orthorhombic ordered Sn0.25Si0.25Ge0.5 (space group Fmm2) | MS2 | average DOS within approximately ±0.4 eV of the Fermi level: 0.329 states/eV per atom